Computed values

crystal	space group	method	remark	E_f [eV/atom]
Y₅Pd₄Ga	P4/mmm	BEEF-vdW	doubtful: it includes the strain energy of another functional's geometry	-0.83
Ga₃B₂NP₄	R3m	r2SCAN+SOC	doubtful: it includes the strain energy of another functional's geometry	-0.25
TaSn₃Te₄S₂Se₂	Pm	rev-vdW-DF2	-	-0.33
SrMg₆In₂	P4/mmm	MACE-MPA-0 (machine-learned potential)	-	-0.14
LuScNi₂Ga₄	Amm2	r2SCAN	-	-0.69
Zr4TaC4	I4/m	r2SCAN	-	-0.92
BaGa	P63/mmc	r2SCAN	-	-0.38
BiNbO4	I41/a	SCAN+rVV10	doubtful: it includes the strain energy of another functional's geometry	-2.32
ScLaSe₃	P2₁/m	OFR2	doubtful: it includes the strain energy of another functional's geometry	-1.94
Sc3HfSn2C2	P3m1	PET-MAD-S 1.6 (machine-learned potential)	-	-0.83
AlVNb₂O₈	Cm	r2SCAN	-	-3.00
Fe₂Pd₆Au	Fmmm	PBEsol	-	-0.07